Simulation summary

We ran DFT (r2SCAN) on amorphous Ti35Si22N43 (without spin, neighbours within 0.45 Å of the summed covalent radii) (remark: a learned potential made the glass) and found that its average first-shell coordination of Ti by Si is 2.64 and its N_Ti-Ti (mean coordination number) is 6.72.